First-principles data

With DFT-r2SCAN, we obtain for Hf3Co4Ru2Sn3 [I4/mmm] a shear modulus of 97 GPa and a Young's modulus of 246 GPa.
Calculations on Tl8KSbTe6 [I4/m, tetragonal] with r²SCAN+rVV10 yield a shear modulus of 14.4 GPa and a Young's modulus of 36 GPa.